Within rev-vdW-DF2, a single H_Ru defect on a site 2.3 Å under the stepped (10-15) surface of Ru (H against the vacancy wall, formation of the vacancy counted) (remark: metastable, as the impurity lies lower away from the site) is found to have a height of H relative to the top atomic plane of the clean surface of -3.39 Å, a H offset from the lattice site of 1.15 Å, a closest hydrogen–ruthenium contact distance of 1.86 Å, a net Bader charge of H of -0.14 e and a largest atomic displacement in the host lattice of 0.18 Å.
The strontium-nitrogen pair (Sr_La–N_O) in A-La2O3 (charge +3, spin 1/2, on the O site with 4 La at a mean 2.39 Å, about C1 symmetry, nucleus: N with 2 O at 1.35 Å, 1 Sr at 2.66 Å and 3 La at 2.68 to 3.29 Å, part of the defect and with the most spin) was studied in HSE06, where its smallest-magnitude principal value of the ¹⁴N hyperfine tensor equals 0.24 MHz, its ¹⁴N principal hyperfine coupling constant (middle by magnitude) equals 1.59 MHz, its principal ¹⁴N hyperfine coupling constant of largest magnitude equals 107 MHz and its core spin-polarisation contribution to the ¹⁴N Fermi contact term equals -34.8 MHz.
An O atom (neighbours Ga at 1.82 Å (which has 5 O), Zn at 1.94 Å (4 O), In at 2.10 Å (6 O)) in amorphous In-Ga-Zn oxide (In:Ga:Zn = 5:1:6) (defect-free, quenched sample 6, 1 eV broadening, energy scale calibrated to ZnO's measured peak) was studied in r²SCAN with a full core hole (remark: not checked against measurements; a learned potential made the glass), where its X-ray absorption cross-section σ at O K-edge peak 1 of 2 equals 1.03 Mb and its σ_abs at O K-edge peak 2 of 2 equals 0.70 Mb.
Within LAK with a full core hole on r²SCAN geometries, an O atom (of a hydroxyl; neighbours Ga at 1.83 Å (which has 4 O), Zn at 1.92 Å (4 O); H at 0.981 Å; 0.98 Å from the defect) at interstitial H (charge +1; as a hydroxyl; nearest metals Ga at 2.4 Å, Zn at 2.6 Å, Ga at 2.7 Å, Ga at 2.9 Å and Zn at 3.0 Å) in amorphous indium gallium zinc oxide with an atomic ratio of In:Ga:Zn = 1:3:2 (spectrum broadened by 1 eV, photon energies calibrated using the experimental ZnO peak) (remark: such values missed their lab check; a learned potential made the glass) is found to have an O K-edge absorption onset at a cross section of 0.25 Mb of 534.48 eV, an O K-edge XAS intensity-weighted average energy (IWAE, 528–548 eV) of 539.75 eV, a position of the 1st of 2 absorption peaks at the O K edge of 537.4 eV and an energy position of oxygen K-edge XANES peak 2 of 2 of 545.7 eV.
Within HSE06, vanadium (V, which isn't a vacancy) on Si's site next to interstitial C in 4H-SiC (P63mc) (in its lowest form at each charge) (remark: the spin is unsure; not checked against measurements) is found to have a ΔEf (q = +1, EF = E_VBM) at a hydrostatic volume change ΔV/V0 = -1.5% of 273 meV, a ΔEf (q = +1, EF = E_VBM) at a hydrostatic volume change ΔV/V0 = +1.5% of -265 meV, a formation enthalpy change of the defect in charge state +1 with -2% equibiaxial strain in the (001) plane, Fermi energy at the valence-band edge of 619 meV, a formation enthalpy change of the defect in charge state +1 with +2% equibiaxial strain in the (001) plane, Fermi energy at the valence-band edge of -454 meV, a change in defect formation energy at -1% strain under uniaxial stress along [100] for charge state +1, most favorable orientation, Fermi level at the VBM of 170 meV and a change in defect formation energy at +1% strain under uniaxial stress along [100] for charge state +1, most favorable orientation, Fermi level at the VBM of -75 meV.
Within r2SCAN, an In atom (bonded to 5 O; 3.70 Å from the defect) at an O vacancy (charge +2; the missing O was bonded to 3 In; nearest metals In at 1.9 Å, In at 2.0 Å, In at 2.2 Å, In at 3.7 Å and In at 3.9 Å) in amorphous indium zinc oxide with an atomic In:Zn ratio of 5:1 (remark: not checked against measurements; a learned potential made the glass; without the cell's charged background, about 0.2 eV higher per unit of positive charge; with the core hole its sign may differ) is found to have an initial-state ΔBE(In 1s) vs. the In mean in the defect-free film of 0.33 eV and a ΔEB(In 1s, initial state) with respect to the same site in the defect-free cell of 0.15 eV.
the aqueous conversion of [Sc(C2H4NO2)2(H2O)3]⁺ (capped octahedral, singlet, ligand bound by 2 amine N and 2 carboxyl O) to [Sc(C2H4NO2)2(H2O)4]⁺ (dodecahedral, singlet, ligand bound by 2 amine N and 2 carboxyl O) (balanced by liquid water; ligand, in any protonation state: glycinate) was studied in LC-ωPBE-D3(BJ)/SMD//B3LYP-D4 with no outer waters (remark: not checked against measurements), where its standard Gibbs energy change at 25 °C equals 15.1 kJ mol⁻¹.
Within binary-encounter-Bethe (BEB) theory on G0W0 levels//ωB97X-D3(BJ), gaseous As(SiH3) (name: (silyl)arsenic) (remark: not checked against measurements) is found to have a total ionisation cross section σ_ion for 10 eV electrons of 0.166 Å², a total ionisation cross section σ_ion for 12 eV electrons of 0.985 Å², a total ionisation cross section σ_ion for 15 eV electrons of 2.57 Å², a total ionisation cross section σ_ion for 20 eV electrons of 4.94 Å², a total ionisation cross section σ_ion for 30 eV electrons of 7.81 Å² and a total ionisation cross section σ_ion for 50 eV electrons of 9.23 Å².
Within PBE0-D3(BJ)/SMD//B3LYP-D4, OH⁻-induced cleavage of the Si-C bond of SiF3-C2H5 in water (cluster model of an as-deposited or plasma-treated low-k film) (3 additional explicit water molecules, 1 M etchant, associative mechanism) (remark: this method missed its lab check; the change with temperature is unreliable) is found to have a decadic logarithm of the Eyring–Polanyi rate per bond in s⁻¹ at 80 °C with etchant at 1 mol dm⁻³ of -7.7.
the activated complex in the gas-phase protolytic reaction between SiH2Cl2 and CH3C(O)OH that yields SiH2ClOC(CH3)(O) and HCl (singlet reaction channel) was studied in ωB97X-D3(BJ), where its bond-forming H···Cl distance equals 1.98 Å and its BO_Mayer(H–Cl) of the forming bond equals 0.20.
Within r2SCAN, Zr migration by the vacancy mechanism in cubic Y2O3 (Ia-3) (path: the lowest for long-range travel, on Y's site, paired with a vacancy of Y, charge -2) (remark: not checked against measurements) is found to have a migration energy of 3.38 eV.
Within r²SCAN+rVV10, a bilayer of GaSe-type GaInS2 (S-Ga-In-S from the bottom) on SnS2 in AbC CaaC stacking (stacking listed bottom to top, anions in uppercase, layers strained to a common in-plane lattice constant) (remark: not checked against measurements) is found to have an energy relative to AbC AbbA stacking of 73.15 meV per unit cell, an interlayer spacing d (between the facing atomic planes) of 3.803 Å and a potential step (top vacuum minus bottom vacuum) of -420.5 mV.